Compound & System & Theory & Remark & Electronic energy difference E(doublet) − E(quartet) [eV] \\
\hline
gaseous Mo(iPrCp)H⁺ & quartet, cation of: hydrido(isopropylcyclopentadienyl)molybdenum & r2SCAN-D4//ωB97X-D3(BJ) & a ground state's spin is unsure & 0.21 \\
gaseous ZrCp2⁻ & quartet, anion of: bis(cyclopentadienyl)zirconium & PBE0-D3(BJ)//ωB97X-D3(BJ) & - & 0.36 \\
gaseous OsCl3 & name: osmium trichloride & PBE0-D3(BJ)//ωB97X-D3(BJ) & - & 0.50 \\
gaseous RhS & name: rhodium monosulfide & r2SCAN-D4//ωB97X-D3(BJ) & the doublet is spin-contaminated, so the true gap may differ much & 0.13 \\